Calculated properties

Compound & Space group & Case & Functional & Result \\
\hline
monoclinic In3SnBi & C2/m, #12 & Mössbauer hyperfine parameters of 119Sn & r2SCAN+rVV10 & isomer shift at Sn nuclei (CaSnO3 or SnO2 standard) 2.48 mm/s; Sn quadrupole splitting 0.10 mm/s; Vzz at the Sn nucleus -1.08 ×10²¹ V/m²; EFG asymmetry parameter η at the Sn site 0.71 \\
hexagonal V4AuSnC2 & P-6m2, #187 & Mössbauer hyperfine parameters of 119Sn & r²SCAN & isomer shift at Sn nuclei (CaSnO3 or SnO2 standard) 1.94 mm/s; Sn quadrupole splitting 2.23 mm/s; Vzz at the Sn nucleus -27.0 ×10²¹ V/m²; EFG asymmetry parameter η at the Sn site 0.02 \\
hexagonal Zn3Ga3Sn & P6_3/mmc, #194 & Mössbauer hyperfine parameters of 119Sn & r²SCAN & isomer shift at Sn nuclei (CaSnO3 or SnO2 standard) 2.52 mm/s; Sn quadrupole splitting 0.14 mm/s \\
rhombohedral Rb2U3SnS8 & R3m, #160 & Mössbauer hyperfine parameters of 119Sn & r2SCAN+rVV10 & isomer shift at Sn nuclei (CaSnO3 or SnO2 standard) 3.26 mm/s; Sn quadrupole splitting 0.73 mm/s; Vzz at the Sn nucleus -8.82 ×10²¹ V/m²; EFG asymmetry parameter η at the Sn site 0.00 \\
orthorhombic La5PdSn2 & Pbam, #55 & Mössbauer hyperfine parameters of 119Sn & r²SCAN & isomer shift at Sn nuclei (CaSnO3 or SnO2 standard) 1.86 mm/s; Sn quadrupole splitting 0.47 mm/s; Vzz at the Sn nucleus -5.14 ×10²¹ V/m²; EFG asymmetry parameter η at the Sn site 0.82 \\
tetragonal MnPd9Sn2 & P4/mmm, #123 & Mössbauer hyperfine parameters of 119Sn & r²SCAN & isomer shift at Sn nuclei (CaSnO3 or SnO2 standard) 1.67 mm/s; Sn quadrupole splitting 0.06 mm/s; Vzz at the Sn nucleus -0.71 ×10²¹ V/m²; EFG asymmetry parameter η at the Sn site 0.00 \\
cubic MnCoIrSn & F-43m, #216 & Mössbauer hyperfine parameters of 119Sn & r²SCAN & isomer shift at Sn nuclei (CaSnO3 or SnO2 standard) 1.12 mm/s; Sn quadrupole splitting 0.00 mm/s \\
Y3PtGa3Sn2 & P-62m & 119Sn Mössbauer spectrum & r²SCAN & isomer shift at Sn nuclei (CaSnO3 or SnO2 standard) 1.89 mm/s; Sn quadrupole splitting 1.57 mm/s; Vzz at the Sn nucleus -18.9 ×10²¹ V/m²; EFG asymmetry parameter η at the Sn site 0.00 \\
orthorhombic Sn2OClF & Cmme, #67 & Mössbauer hyperfine parameters of 119Sn & r²SCAN & isomer shift at Sn nuclei (CaSnO3 or SnO2 standard) 3.87 mm/s; Sn quadrupole splitting 1.73 mm/s; Vzz at the Sn nucleus -19.8 ×10²¹ V/m²; EFG asymmetry parameter η at the Sn site 0.56 \\
TlSn2Cl6 & C2/m & 119Sn Mössbauer spectrum & r2SCAN+rVV10 & isomer shift at Sn nuclei (CaSnO3 or SnO2 standard) 3.07 mm/s; Sn quadrupole splitting 0.64 mm/s; Vzz at the Sn nucleus -7.47 ×10²¹ V/m²; EFG asymmetry parameter η at the Sn site 0.43 \\
tetragonal SrAuZn2Sn & I4mm, #107 & Mössbauer hyperfine parameters of 119Sn & r²SCAN & isomer shift at Sn nuclei (CaSnO3 or SnO2 standard) 1.94 mm/s; Sn quadrupole splitting -0.85 mm/s; Vzz at the Sn nucleus 10.3 ×10²¹ V/m²; EFG asymmetry parameter η at the Sn site 0.00 \\
orthorhombic Ca3Au7Sn2Ge2 & Imm2, #44 & Mössbauer hyperfine parameters of 119Sn & r²SCAN & isomer shift at Sn nuclei (CaSnO3 or SnO2 standard) 1.97 mm/s; Sn quadrupole splitting -0.91 mm/s; Vzz at the Sn nucleus 10.2 ×10²¹ V/m²; EFG asymmetry parameter η at the Sn site 0.71 \\
monoclinic PbSnH2Cl8 & C2/m, #12 & Mössbauer hyperfine parameters of 119Sn & r2SCAN+rVV10 & isomer shift at Sn nuclei (CaSnO3 or SnO2 standard) 0.70 mm/s; Sn quadrupole splitting 0.68 mm/s; Vzz at the Sn nucleus -8.21 ×10²¹ V/m²; EFG asymmetry parameter η at the Sn site 0.04 \\
SnAs3 & R-3m & 119Sn Mössbauer spectrum & r²SCAN & isomer shift at Sn nuclei (CaSnO3 or SnO2 standard) 2.64 mm/s; Sn quadrupole splitting -0.10 mm/s; Vzz at the Sn nucleus 1.20 ×10²¹ V/m²; EFG asymmetry parameter η at the Sn site 0.00 \\
tetragonal NbV2Sn & P4/mmm, #123 & Mössbauer hyperfine parameters of 119Sn & r²SCAN & isomer shift at Sn nuclei (CaSnO3 or SnO2 standard) 1.42 mm/s; Sn quadrupole splitting -0.60 mm/s; Vzz at the Sn nucleus 7.22 ×10²¹ V/m²; EFG asymmetry parameter η at the Sn site 0.00 \\
orthorhombic LaAu3Sn & Cmcm, #63 & Mössbauer hyperfine parameters of 119Sn & r²SCAN & isomer shift at Sn nuclei (CaSnO3 or SnO2 standard) 2.34 mm/s; Sn quadrupole splitting 1.05 mm/s; Vzz at the Sn nucleus -12.3 ×10²¹ V/m²; EFG asymmetry parameter η at the Sn site 0.43 \\
Rb3Mg2SnF9 & P-3m1 & 119Sn Mössbauer spectrum & r²SCAN & isomer shift at Sn nuclei (CaSnO3 or SnO2 standard) 4.56 mm/s; Sn quadrupole splitting 0.17 mm/s; Vzz at the Sn nucleus -2.10 ×10²¹ V/m²; EFG asymmetry parameter η at the Sn site 0.00 \\
SnSe & Fmm2 & 119Sn Mössbauer spectrum & r2SCAN+rVV10 & isomer shift at Sn nuclei (CaSnO3 or SnO2 standard) 3.42 mm/s; Sn quadrupole splitting 1.05 mm/s; Vzz at the Sn nucleus -12.6 ×10²¹ V/m²; EFG asymmetry parameter η at the Sn site 0.15 \\
orthorhombic Ca3RhSn & Fmmm, #69 & Mössbauer hyperfine parameters of 119Sn & r²SCAN & isomer shift at Sn nuclei (CaSnO3 or SnO2 standard) 1.95 mm/s; Sn quadrupole splitting -0.49 mm/s; Vzz at the Sn nucleus 5.77 ×10²¹ V/m²; EFG asymmetry parameter η at the Sn site 0.36 \\
monoclinic Hg3SnTe2F6 & C2/m, #12 & Mössbauer hyperfine parameters of 119Sn & r2SCAN+rVV10 & isomer shift at Sn nuclei (CaSnO3 or SnO2 standard) -0.22 mm/s; Sn quadrupole splitting -0.31 mm/s; Vzz at the Sn nucleus 3.72 ×10²¹ V/m²; EFG asymmetry parameter η at the Sn site 0.04 \\
monoclinic (H3O)2SnCl6·8H2O & P2_1/c, #14 & Mössbauer hyperfine parameters of 119Sn & r2SCAN+rVV10 & isomer shift at Sn nuclei (CaSnO3 or SnO2 standard) 0.65 mm/s; Sn quadrupole splitting 0.22 mm/s; Vzz at the Sn nucleus -2.57 ×10²¹ V/m²; EFG asymmetry parameter η at the Sn site 0.25 \\
tetragonal La2SnSi2 & P4/mbm, #127 & Mössbauer hyperfine parameters of 119Sn & r²SCAN & isomer shift at Sn nuclei (CaSnO3 or SnO2 standard) 2.37 mm/s; Sn quadrupole splitting 1.92 mm/s; Vzz at the Sn nucleus -23.1 ×10²¹ V/m²; EFG asymmetry parameter η at the Sn site 0.00 \\
Bi12SnO20 & I23 & 119Sn Mössbauer spectrum & r²SCAN & isomer shift at Sn nuclei (CaSnO3 or SnO2 standard) 0.58 mm/s; Sn quadrupole splitting 0.00 mm/s \\
tetragonal CaAg6Sn2 & P4/mmm, #123 & Mössbauer hyperfine parameters of 119Sn & r²SCAN & isomer shift at Sn nuclei (CaSnO3 or SnO2 standard) 1.87 mm/s; Sn quadrupole splitting -0.81 mm/s; Vzz at the Sn nucleus 9.82 ×10²¹ V/m²; EFG asymmetry parameter η at the Sn site 0.00 \\
hexagonal Ta3SnB2 & P6_3/mmc, #194 & Mössbauer hyperfine parameters of 119Sn & r²SCAN & isomer shift at Sn nuclei (CaSnO3 or SnO2 standard) 1.86 mm/s; Sn quadrupole splitting 1.99 mm/s; Vzz at the Sn nucleus -24.0 ×10²¹ V/m²; EFG asymmetry parameter η at the Sn site 0.00 \\
tetragonal La2MgSnN & P4/mmm, #123 & Mössbauer hyperfine parameters of 119Sn & r²SCAN & isomer shift at Sn nuclei (CaSnO3 or SnO2 standard) 1.86 mm/s; Sn quadrupole splitting 0.96 mm/s; Vzz at the Sn nucleus -11.6 ×10²¹ V/m²; EFG asymmetry parameter η at the Sn site 0.00 \\
orthorhombic Au8In2Sn & Immm, #71 & Mössbauer hyperfine parameters of 119Sn & r²SCAN & isomer shift at Sn nuclei (CaSnO3 or SnO2 standard) 2.10 mm/s; Sn quadrupole splitting -0.46 mm/s; Vzz at the Sn nucleus 5.51 ×10²¹ V/m²; EFG asymmetry parameter η at the Sn site 0.29 \\
monoclinic CaAg2Sn2 & C2/m, #12 & Mössbauer hyperfine parameters of 119Sn & r²SCAN & isomer shift at Sn nuclei (CaSnO3 or SnO2 standard) 1.88 mm/s; Sn quadrupole splitting -0.34 mm/s; Vzz at the Sn nucleus 4.05 ×10²¹ V/m²; EFG asymmetry parameter η at the Sn site 0.04 \\
orthorhombic Ti3SnO & Cmcm, #63 & Mössbauer hyperfine parameters of 119Sn & r²SCAN & isomer shift at Sn nuclei (CaSnO3 or SnO2 standard) 1.67 mm/s; Sn quadrupole splitting -1.58 mm/s; Vzz at the Sn nucleus 18.9 ×10²¹ V/m²; EFG asymmetry parameter η at the Sn site 0.26 \\
rhombohedral SnGe4Te4Se & R3m, #160 & Mössbauer hyperfine parameters of 119Sn & r2SCAN+rVV10 & isomer shift at Sn nuclei (CaSnO3 or SnO2 standard) 3.39 mm/s; Sn quadrupole splitting 0.32 mm/s; Vzz at the Sn nucleus -3.88 ×10²¹ V/m²; EFG asymmetry parameter η at the Sn site 0.00 \\
monoclinic La2Co2SnGeC & Cm, #8 & Mössbauer hyperfine parameters of 119Sn & r²SCAN & isomer shift at Sn nuclei (CaSnO3 or SnO2 standard) 1.87 mm/s; Sn quadrupole splitting -1.12 mm/s; Vzz at the Sn nucleus 11.9 ×10²¹ V/m²; EFG asymmetry parameter η at the Sn site 0.93 \\
orthorhombic Y5RuSn2 & Pnma, #62 & Mössbauer hyperfine parameters of 119Sn & r²SCAN & isomer shift at Sn nuclei (CaSnO3 or SnO2 standard) 1.78 mm/s; Sn quadrupole splitting -0.63 mm/s; Vzz at the Sn nucleus 7.44 ×10²¹ V/m²; EFG asymmetry parameter η at the Sn site 0.34 \\